First-principles data

At the DFT (r2SCAN) level, Ta3NiRu2 (Cmmm, #65) shows a plasma frequency of 2.85 eV, a rms Fermi velocity of 3.00 ×10⁵ m/s, a resistivity times mean free path of 20.0 ×10⁻¹⁶ Ω m², a lowest plasma frequency of 2.10 eV, a highest plasma frequency of 3.43 eV and a resistivity times mean free path along best axis of 14.2 ×10⁻¹⁶ Ω m².
According to DFT (r2SCAN), rubidium (Fddd, #70) has a plasma frequency of 3.70 eV, a rms Fermi velocity of 7.55 ×10⁵ m/s, a resistivity times mean free path of 27.7 ×10⁻¹⁶ Ω m², a lowest plasma frequency of 3.65 eV, a highest plasma frequency of 3.73 eV and a resistivity times mean free path along best axis of 27.3 ×10⁻¹⁶ Ω m². Experimentally, Rb (Im-3m) has a plasma energy of 3.65 eV (from optical plasma edge, core polarisation neglected).
According to DFT (r2SCAN), HfFeIr (Imma) has a plasma frequency of 3.82 eV, a rms Fermi velocity of 3.80 ×10⁵ m/s, a resistivity times mean free path of 13.5 ×10⁻¹⁶ Ω m², a lowest plasma frequency of 3.18 eV, a highest plasma frequency of 4.19 eV and a resistivity times mean free path along best axis of 11.7 ×10⁻¹⁶ Ω m².
According to DFT (r2SCAN), CaIrGa4 (Pmma) has a plasma frequency of 3.73 eV, a rms Fermi velocity of 6.72 ×10⁵ m/s, a resistivity times mean free path of 25.4 ×10⁻¹⁶ Ω m², a lowest plasma frequency of 3.15 eV, a highest plasma frequency of 4.57 eV and a resistivity times mean free path along best axis of 17.6 ×10⁻¹⁶ Ω m².